According to rev-vdW-DF2, CH<sub>3</sub>C(CH<sub>3</sub>)NH/Mo(111) has a shortest C–Mo bond length between adsorbate and surface of 2.38 angstrom, a shortest N–Mo bond length between adsorbate and surface of 2.15 angstrom, a d_C–C of the adsorbed species of 1.52 angstrom and a carbon–nitrogen bond length in the adsorbate of 1.45 angstrom.